Computed values

* Ir adatom on a free-standing 1H-WS2 monolayer with a V_S2 column vacancy (top and bottom S of the same column missing), relaxed adsorbed position, 79 atoms per periodic cell of the sheet: r2SCAN+rVV10 HOMO level, with the atom-side vacuum level as zero -5.39 eV, energy of the lowest unoccupied state referenced to the atom-side vacuum level -4.77 eV
* CH3CCH* → CH2CCH* + H* on Mo(111): harmonic transition-state theory on rev-vdW-DF2 (remark: this method missed its lab check on barriers) log10(k_1/s⁻¹), forward step, T = 200 °C 9.0, log10(k_1/s⁻¹), forward step, T = 300 °C 9.6, log10(k_1/s⁻¹), forward step, T = 400 °C 10.0, log10 k_b (s⁻¹ per site, unit coverages) at 300 °C 5.4, log10 of the reactive sticking coefficient at 300 °C 0.0
* reaction N2H4(g) → N2H3(g) + H(g), parent molecule: hydrazine: CCSD(T)//ωB97X-D3(BJ) (remark: not checked against measurements) bond dissociation energy at 0 K 3.46 eV
* tetragonal polymorph of Hf0.5Zr0.5O2 (P42/nmc) with 12.5% of its cation sites taken by Gd and 12.5% by Ta, zero stress, one Hf12Zr12Gd4Ta4O64 special quasirandom structure (SQS): r2SCAN+rVV10 (remark: not checked against measurements; the tetragonal cell is distorted, and is tetragonal only on average) polycrystalline bulk modulus in the Hill approximation 199 GPa, shear modulus (Voigt–Reuss–Hill average) 64 GPa
* InAl7N8 (Cm), Si on N's site, an ordered alloy, on the 2a site with 4 Al neighbours at a mean 1.94 Å, with chemical potentials relative to the elements of -2.71 eV for Si and -0.2 eV for N: r2SCAN with HSE06 band edges (remark: not converged with the cell's size; an unsure finite-size correction; not checked against measurements) E_form at the VBM (q = +4) 4.49 eV
* gas-phase reaction As(CF3)3 → As(CF3)2 + CF3: CCSD(T)//PBE0-D3(BJ) DH_298 (bond dissociation enthalpy) 255.3 kJ mol⁻¹
* CH2CCCHCHCHCO* → CH2CCCHCHCHC* + O* on Rh(211): rev-vdW-DF2 breaking C-O bond distance at the TS 1.93 Å, ν‡ (magnitude of the imaginary frequency, fixed slab) 417 cm^-1, net Bader charge of the adsorbate at the transition state -1.20 e, ZPE correction to the forward barrier -0.03 eV
* Ga + In system (two neutral atoms in free space), lowest-energy state found, with respect to the isolated atoms: scalar-relativistic MP2 (remark: not checked against measurements) V(r = 0.8 Å) 438.5 eV, V(r = 0.9 Å) 277.2 eV, V(r = 1 Å) 172.5 eV, V(r = 1.1 Å) 107.0 eV, V(r = 1.2 Å) 67.08 eV, V(r = 1.3 Å) 42.59 eV
* cubic zirconium(III) nitride (Fm-3m), Mn at the Zr position, chemical potentials bounded by the elemental phases or spontaneous vacancy formation, competing compounds not considered: optB86b-vdW on r2SCAN geometries (remark: not checked against measurements) solution energy of Mn under Zr-rich conditions, relative to bulk Mn 3.03 eV, solution energy of Mn under N-rich conditions, relative to bulk Mn 0.21 eV
* reaction H2* + O* → OH* + H* on Ru(0001) precovered with 11.8 O per nm², 1.02 nm² surface supercell: optB88-vdW//rev-vdW-DF2 (remark: the same calculation in rev-vdW-DF2 missed its lab check on clean surfaces' barriers) reverse barrier referenced to the products adsorbed separately 1.50 eV
* single-atom Au adsorbate on free-standing puckered SnSe monolayer: r2SCAN+rVV10 stable defect charge q (E_F = midgap) 1 e
* substitutional La on the Hf site with a paired O vacancy at the 180° domain boundary on the (100) plane in polar Pca2₁ Hf0.5Zr0.5O2, with the tetragonal pattern reversed and the polar layers in register, cations ordered in planes that alternate along c, charge +1, defect at (0, 0, 0) and (0.25, -0.25, 0.25) of the non-polar parent's cell, 3-fold O site, one defect per 51 Å² of wall, wall moving with oxygen crossing the cation plane: PBEsol on r2SCAN+rVV10 geometries (remark: not checked against measurements) barrier to domain-wall motion in the defect-free reference, same wall area 0.116 eV
* trigonal Te (P3121), O on Te's site: HSE06 (remark: an unsure finite-size correction; a charge may not be stable; spin-orbit coupling matters here, and is left out; this method missed its lab check) (-2/0) charge transition level above the VBM 0.49 eV, (-2/0) charge transition level below the CBM 0.23 eV
* bare (111)-oriented iridium surface, surface Ir atom (bonded to 9 Ir, and to Cl of the adsorbate; 0.1 Å above the adsorbate-free surface's top heavy atom) beside intact adsorbed SiMe3Cl, coverage 0.98 × 10¹⁴ cm⁻²: PBEsol ΔSCF on r2SCAN+rVV10 geometries (remark: its lab check passed, but had no case like this; at best metastable, as a reacted form is lower) Ir 4f7/2 binding energy (referenced to the Fermi level, calibrated to one measured line) 60.53 eV, XPS chemical shift of Ir 4f7/2 from the substrate component -0.28 eV
* amorphous phase of In-Ga-Zn-O with 1:2:1 cation stoichiometry, In atom (bonded to 6 O; 3.11 Å from the defect) at interstitial H (charge -1; as H on metal; nearest metals In at 1.8 Å, Ga at 2.2 Å, Ga at 2.7 Å, Zn at 3.1 Å and In at 3.1 Å): r²SCAN (remark: not checked against measurements; a learned potential made the glass; usually not the lowest form at this charge; without the cell's charged background, about 0.2 eV higher per unit of positive charge; with the core hole its sign may differ) initial-state chemical shift of the In 1s binding energy from its mean in the defect-free film -0.17 eV, In 1s binding energy shift in the initial-state approximation, relative to the same atom without the defect -0.13 eV
* NH2- and NH-covered beta-phase Si3N4(0001) (6.0 and 6.0 per nm², respectively), Al atom (in C3H9AlNO; bonded to O and N, and to 3 N of the surface) of the adsorbed product of the step N-AlMe(OiPr)* + NH3 → N-Al(NH2)(OiPr)* + CH4 (earlier: AlMe2(OiPr) monomer binds at N-H and loses Me as CH4), coverage 0.67 × 10¹⁴ cm⁻²: PBEsol ΔSCF on r2SCAN+rVV10 geometries (remark: its lab check passed, but had no case like this; its calibration, in a metal, may not carry over; the product may have lower forms) binding energy E_b of the aluminum 2p3/2 level with respect to the vacuum level of the surface without adsorbates (calibrated to one measured line) 77.29 eV
* IrAl (Pm-3m), free-standing 1.91 nm thick (110) film, 9 atomic layers: r²SCAN Fermi-level DOS per atom 0.203 states/(eV atom)
* regular O atom near the a-HfO2/a-InGaZnO4 interface, 1.4 Å into the amorphous InGaZnO4 from interface 1, total charge +1, reaction: O-H → H on another O, sought towards the channel's middle: r2SCAN + harmonic transition-state theory (remark: one path at one site in one model; only H's modes are counted, with one too many at the saddle; no tunnelling; not checked against measurements) forward-rate isotope ratio, H over D, at T = 125 °C 2.2, forward-rate isotope ratio, H over D, at T = 400 °C 1.5
* Bi-doped monoclinic ZrO2 (P21/c) with Bi on 6.25% of cation sites and charge-compensating vacancies on 1.56% of O sites, zero stress, one Zr30Bi2O63 special quasirandom structure (SQS): PBEsol (remark: not checked against measurements) mean high-frequency relative permittivity 5.43
* the gas-phase oxidative addition Ru(CO)3 + N2H4 → Ru(NH2)2(CO)3: CCSD(T)//ωB97X-D3(BJ) (remark: the same calculation in ωB97M-V missed its lab check on activation energies; spin-contaminated; a lower saddle may exist; its basis overbinds saddles with such heavy atoms, so the barrier is probably too low) ΔH‡(298 K) relative to separated reactants on the singlet surface -30.3 kJ mol⁻¹
* monoclinic hafnium(IV) oxide (P2_1/c), Ta interstitial defect, charge 0, spin 1/2, about C1 symmetry, nucleus: Hf with 7 O at 2.12 to 2.26 Å and 1 Ta at 2.64 Å, 2.64 Å from the atom with the most spin: r2SCAN on HSE06 geometries N↑ − N↓ in the atom's Voronoi cell 0.195 electrons
* gaseous triisopropoxooxovanadium (VO(OiPr)3), C atom (bonded to 3 H and C; one of 6 alike), isolated molecule: PBEsol ΔSCF on r2SCAN+rVV10 geometries (remark: its lab check passed, but lacked some of these elements) C 1s CEBE (vs. vacuum, calibrated to one measured line) 290.33 eV, C 1s binding energy shift relative to C bonded to 4 H in gas-phase CH4 -0.51 eV
* amorphous SiC:H dielectric whose H atomic fraction is 42% (represented by Si40C44H60), reaction Si-H + NH3 → Si-NH2 + H2 of one molecule with one Si-H bond, at one 1.49 Å bond picked as typical, with the attacked Si bonded to 2 H and 2 C, and the leaving H to 1 Si, in the product: r2SCAN+rVV10 (remark: the glass is a bond-switching model) Bader charge on the attacked Si atom 2.84 e, atoms-in-molecules (AIM) net charge of the molecule's nitrogen -1.62 e
* InGaZnO4:Hf (R3m) at a doping concentration of 4.9×10²⁰ cm⁻³ (4% of Ga replaced), Ga and Zn ordered into separate layers, periodic impurities in the neutral charge state, lattice vectors from r2SCAN before doping, SOC off: TASK on r2SCAN geometries (remark: not checked against measurements) number of conduction electrons per impurity atom 1